Computed values

Task: estimate the LDA result for AlGaN$_{2}$ in P3m1.
Answer: Debye temperature Θ$_{D}$ from the average sound velocity 742.0 K

Task: estimate the GGA-PBE result for AlGaP$_{2}$ in P3m1.
Answer: Debye temperature Θ$_{D}$ from the average sound velocity 467.4 K

Q: What does r²SCAN give for AlGa$_{2}$InO$_{6}$ in R3?
A: The Debye temperature Θ$_{D}$ from the average sound velocity is 617.7 K.

Q: What does GGA-PBE give for In$_{3}$BP$_{2}$As$_{2}$ in R3m?
A: The Debye temperature Θ$_{D}$ from the average sound velocity is 273.7 K.

Q: What does PET-OMAD-S+D3(BJ) (machine-learned potential) give for AlGa$_{2}$As$_{2}$Sb in Cm?
A: The Debye temperature Θ$_{D}$ from the average sound velocity is 302.7 K.

Task: estimate the GGA-PBE result for In$_{2}$Y$_{3}$N$_{5}$ in R-3m.
Answer: Debye temperature Θ$_{D}$ from the average sound velocity 480.1 K

Task: estimate the PET-OMAD-S (machine-learned potential) result for Sn2Si3Ge5 in R3m.
Answer: Debye temperature Θ$_{D}$ from the average sound velocity 292.1 K

Task: estimate the GFN1-xTB (tight binding) result for Ga$_{4}$P$_{2}$AsSb in Cm.
Answer: Debye temperature Θ$_{D}$ from the average sound velocity 299.1 K